Simulation summary

Crystal, Symmetry, Functional, Formation energy [eV per atom], lab value
cubic CoGeSi, "F-43m, no. 216", r2SCAN, -0.16, -
orthorhombic Y2Pt, "Pnma, no. 62", r2SCAN, -1.00, -
rhombohedral C3A, "R-3, no. 148", r²SCAN+rVV10, -3.26, Ca3Al2O6 (Pa-3): formation enthalpy -3587.8 kJ/mol (298.15 K)
tetragonal Ca2InGe2, "P4/mbm, no. 127", r2SCAN, -0.62, -
orthorhombic MnCo3Ge2, "Pmma, no. 51", r2SCAN, -0.03, -
BiIrSe, P213, r2SCAN, -0.32, -
LaIr5, P6/mmm, optB86b-vdW, -0.26, -
triclinic Na5Mg3Sb2O10, "P1, no. 1", r²SCAN+U, -2.17, -
orthorhombic scandium digermanide, "Cmcm, no. 63", r2SCAN, -0.57, -
monoclinic Ba2CaCoCr2F14, "C2/c, no. 15", r²SCAN+U, -3.53, -
AgZn2AlSe4, I-42m, r²SCAN+rVV10, -0.76, -
kesterite-type Cu2ZnSiTe4, -, r²SCAN+rVV10, -0.21, -
trigonal Sb2Se, "P-3m1, no. 164", rev-vdW-DF2, -0.14, -
tetragonal Cu4ZrSe4, "I-42m, no. 121", HSE06, -0.69, -
Na2SrO2, P-3m1, r2SCAN, -1.99, -
monoclinic Ba2Ir3O8, "C2/m, no. 12", r2SCAN, -1.58, -